Computed values

r2SCAN predicts that orthorhombic Ti₃C₂N in Immm has a formation enthalpy of -1.40 eV atom⁻¹.
N12 predicts that orthorhombic La₂RuFeSi₄ in Amm2 has a formation enthalpy of -0.92 eV atom⁻¹.
rVV10 predicts that monoclinic InSe in C2/m has a formation enthalpy of -0.47 eV atom⁻¹. Experiment gives InSe (phase not stated) a formation enthalpy of -118 kJ/mol (powder, 298.15 K, uncertainty 13 kJ/mol, auxiliary data not documented, oxygen combustion calorimetry).
HSE06 predicts that Fe6Al5Ga3 in Pm (remark: doubtful: it includes the strain energy of another functional's geometry) has a formation enthalpy of -0.04 eV atom⁻¹.
PBEsol predicts that BaMgLa2O5 in Immm has a formation enthalpy of -3.16 eV atom⁻¹.
r²SCAN+D3(BJ) gives monoclinic V₂Nb₂S₅Se₃ in Pm (spin-polarized, FM) (remark: doubtful: it includes the strain energy of another functional's geometry) a formation enthalpy of -1.06 eV atom⁻¹.
r²SCAN+SOC predicts that Ge2SiC in R3m has a formation enthalpy of 0.43 eV atom⁻¹.
r2SCAN gives rhombohedral In₅P₂As₂Sb in R3m a formation enthalpy of -0.32 eV atom⁻¹.
AM05 gives Sr6AgIn in I4/mmm (remark: doubtful: it includes the strain energy of another functional's geometry) a formation enthalpy of -0.14 eV atom⁻¹.
rVV10 predicts that C16H48Ge4Al2P2 in P-1 has a formation enthalpy of -0.20 eV atom⁻¹.
PBEsol predicts that monoclinic Ru₄PtNi in Cm (Cm ordering, 38% unlike pairs) has a formation enthalpy of 0.09 eV atom⁻¹.
LDA predicts that trigonal VSn₃S₄Te₄ in P3m1 (remark: doubtful: it includes the strain energy of another functional's geometry) has a formation enthalpy of -0.31 eV atom⁻¹.
RPA@r²SCAN gives rhombohedral Nb₂GaC in R3̄m a formation enthalpy of -0.53 eV atom⁻¹.
HSE06 gives InAl3AsSb3 in R3m (remark: doubtful: it includes the strain energy of another functional's geometry) a formation enthalpy of -0.32 eV atom⁻¹.
r2SCAN gives monoclinic Ba₃Ga₄Sn₂ in C2/m a formation enthalpy of -0.66 eV atom⁻¹.
PBEsol predicts that triclinic ZnAl₃AsTe₄ in P1 has a formation enthalpy of -0.39 eV atom⁻¹.
SOGGA11 gives tetragonal V₂Au₃Zn in P4/mmm (remark: not the ground state; doubtful) a formation enthalpy of -0.12 eV atom⁻¹.
PBEsol gives trigonal LaNiO₆I in P312 a formation enthalpy of -1.46 eV atom⁻¹.
HSE06 predicts that triclinic Sr₂S₃ in P1̄ has a formation enthalpy of -1.70 eV atom⁻¹.
LDA predicts that triclinic C₂₀H₄₆N₂O₂Zn₂ in P1̄ (remark: doubtful: it includes the strain energy of another functional's geometry) has a formation enthalpy of -0.27 eV atom⁻¹.
PBEsol predicts that rhombohedral MgInAsSe in R3m has a formation enthalpy of -0.65 eV atom⁻¹.
GAM predicts that orthorhombic SnSc₂Se₂Te₂ in Imm2 (remark: doubtful: it includes the strain energy of another functional's geometry) has a formation enthalpy of -0.60 eV atom⁻¹.
rSCAN predicts that rhombohedral CrGaB₂O₆ in R3̄ (remark: doubtful: it includes the strain energy of another functional's geometry) has a formation enthalpy of -2.44 eV atom⁻¹.
SevenNet-0 (machine-learned potential) gives a sheet of BiOF a formation enthalpy of -1.77 eV atom⁻¹.